DFT results

Compound	Space group	Case	Theory	Remark	Result
RhLiRb2Br6	P-3m1, #164	-	r²SCAN+rVV10	-	calculated minimum direct energy gap 1.700 eV
Al4Ni2Co(100) surface	C2/m, #12	13.1-Å-thick slab	PBEsol	doubtful: the k-mesh, or the interpolation on it, may be too coarse	workfunction 4.3 eV
FeMnLaSi2(100) surface	I-4m2, #119	5.9-Å-thick slab	PBEsol+DMFT	-	calculated energy band gap 0.0 eV
Mo6Ag	Fmmm	(010) surface, 11.0 Å film	BEEF-vdW	doubtful: it includes the strain energy of another functional's geometry	surface energy 2.4 J/m^2
Zr3Ba4O10	I4/mmm, #139	-	MS0	-	calculated largest E_g near the Fermi energy 3.694 eV; calculated occupied-unoccupied gap 3.694 eV
CrFrSe2	-	film with its surfaces parallel to the (11-20) planes, ~8 Å thick, indexed on the ordered crystal's axes, outermost Fr replaced by Cs	HISS	-	calculated energy band gap 1.5 eV
Mg2Si	Fm-3m	neutral Si vacancy, 48-atom cell, Si-rich	LAK	-	E_f 3.0 eV
Ir3Co	P-6m2	(11-20) surface, 4.0 Å film	optB88-vdW	doubtful: it includes the strain energy of another functional's geometry	surface energy 3.4 J/m^2